Calculated properties

r2SCAN+D3(BJ) run on ZrPtS2Se2 in Pm finished: m_e* = 0.39 m_e
r2SCAN run on MoGeSi in I4mm, Pb(Ge), 1 in every 9 substituted finished: DOS near E_F (about ±0.4 eV) = 0.159 states/eV per atom
LAK run on ZrGeTe (100) in P4/nmm, film 3.9 angstroms in thickness finished: work function φ = 4.3 eV
PBEsol run on hcp cobalt metal (0001), film 7.9 angstroms in thickness finished: net magnetization = 1.6 Bohr magnetons per atom
PBEsol run on δ1-molybdenum mononitride (11-20), film 10.0 angstroms in thickness finished: work function φ = 4.3 eV; vs measured: MoN (phase not stated): work function = 5.33 eV (capacitor top electrode material)
MACE-MPA-0 (machine-learned potential) run on W3AlMo2N6 in Cm, neutral V(N) (next to 1 Al, 1 Mo and 4 W), 36-atom host supercell, chemical potentials taken from the elemental phases finished: defect formation enthalpy ΔH_f = 1.4 eV
PBE run on MoWGe2Si2 in I41md finished: DOS near E_F (about ±0.4 eV) = 0.179 states/eV per atom
PBEsol run on AlB2-type yttrium diboride (11-20), film 6.5 angstroms in thickness finished: surface formation energy = 2.3 J/m^2
rSCAN run on tetradymite-type Sb2SeTe2, 2D sheet, 1L finished: EA = 4.2 eV
PBEsol run on Sr2HfRuO6 (100) in I4/m, film 11.2 angstroms in thickness (remark: doubtful) finished: DOS near E_F (about ±0.2 eV) = 0.217 states/eV per atom, DOS spin polarization near E_F = -97.25 %, maximum spin magnetic moment on a single atom = 0.980 μB
revPBE+D3(BJ) run on Cd2ZnTe3 (100) in I-4m2, film 4.5 angstroms in thickness (remark: doubtful: it includes the strain energy of another functional's geometry) finished: surface formation energy = 0.5 J/m^2
MACE-MPA-0 (machine-learned potential) run on ScAlO3 perovskite in Pnma, (001) surface, 7.4 Å film finished: surface formation energy = 1.6 J/m^2
PBE+D3(BJ) run on BiVS2Se2 in Pm finished: calculated bandgap energy = 0.0 eV
LDA run on GeSiN2O (010) in Cc, film 11.2 angstroms in thickness finished: EA = 4.4 eV
PBE+D3(BJ) run on SbVSe4 in P2/m, 2D sheet, 1L finished: thickness t measured between outermost atomic centres = 3.141 Å, lattice parameter a = 3.556 Å
r2SCAN run on KLiTaNbO6 in C2 (remark: doubtful) finished: m_e* = 3.61 m_e